Calculated properties

r2SCAN+rVV10 gives MoGe2(001)/Ru(0001), coincidence cell 2 a work of separation of 4.13 J/m^2, a shortest interfacial contact distance of 2.44 angstrom and a work function difference (film minus the substrate) of -0.845 eV.
r2SCAN+rVV10 gives Hf3Al3C5(0001)/V3Si(111) a work of separation of 3.95 J/m^2, a shortest interfacial contact distance of 2.33 angstrom and a work function difference (film minus the substrate) of -0.584 eV.